r2SCAN meta-GGA run on La₂Cu₄Al₃Sn [P4̄m2, No. 115] finished: La 5d projected DOS at the Fermi level (states/eV per La atom) = 1.12, La 4f projected DOS at the Fermi level (states/eV per La atom) = 0.082, Cu 3d projected DOS at the Fermi level (states/eV per Cu atom) = 0.13, Al 3p projected DOS at the Fermi level (states/eV per Al atom) = 0.55, Sn 5s projected DOS at the Fermi level (states/eV per Sn atom) = 0.032, Sn 5p projected DOS at the Fermi level (states/eV per Sn atom) = 0.26